Simulation summary

Within LAK, RuNiAl₂ [P4/mmm, No. 123] (+3.6% strain applied along the [001] axis) is found to have a density of states at the Fermi level of 0.346 states/eV per atom and a mean Fermi velocity of 5.244 10⁵ m/s.
Within DFT (r2SCAN), SmYO₂F₂ [R3m, No. 160] is found to have a density of states at the Fermi level of 1.649 states/eV per atom, a spin polarisation near the Fermi level of 100 % and a largest spin moment on one atom of 4.918 μB.
Nb₃CrN₄ [Imm2, No. 44] (biaxially strained by -1.5% in the (010) plane, cell otherwise fixed) was studied in DFT (PBEsol), where its density of states at the Fermi level equals 0.355 states/eV per atom, its energy relative to the unstrained cell equals 11.53 meV/atom and its mean in-plane stress, positive in tension equals -12.73 GPa.
Within WC, TaWGe₂Si₂ [Cm, No. 8] is found to have a density of states at the Fermi level of 0.247 states/eV per atom.
Within DFT (PBE), ScGe₂InTe₅ [P3m1, No. 156] (+0.5% (0001) biaxial strain) is found to have a density of states at the Fermi level of 0.109 states/eV per atom.
InGaCuO₄ [R3m, No. 160] was studied in DFT (PBE), where its density of states at the Fermi level equals 0.059 states/eV per atom, its spin polarisation near the Fermi level equals -76.28 % and its largest spin moment on one atom equals 0.746 μB.
RuSi2 [Fm-3m] (on the lattice of CoSi2) was studied in DFT-LDA, where its density of states at the Fermi level equals 0.703 states/eV per atom.
CuMn₇C₂ [P4/mmm, No. 123] was studied in DFT (r2SCAN), where its density of states at the Fermi level equals 0.678 states/eV per atom, its spin polarisation near the Fermi level equals 36.19 % and its largest spin moment on one atom equals 3.683 μB.
CoNi3Sn4 [R3] was studied in RPBE, where its density of states at the Fermi level equals 0.553 states/eV per atom.
ReMoS₂Se₂ [P3m1, No. 156] was studied in DFT-LDA, where its density of states at the Fermi level equals 0.505 states/eV per atom.
TaV2MoCN3 [P3m1] (+2.4% biaxial strain in the (0001) plane) was studied in DFT (PBEsol), where its density of states at the Fermi level equals 0.298 states/eV per atom.
Cd₃S₂Se [P3̄m1, No. 164] (+0.5% (101̄0) biaxial strain) was studied in PBEsol+SOC, where its density of states at the Fermi level equals 0.095 states/eV per atom.